Calculated properties

Si hop along Si⁰–Si³⁺–O (entry 17, d(Si–Si) = 2.34 Å, ∠Si–O–Si = 129°) in model H of the SiO$_2$/Si(110) interface at a strain of -3.0% by HSE06 (VASP, on relaxed structures, hybrid on mesh: True, mesh: 3) -> energy change ΔE of the diffusion jump -0.330 eV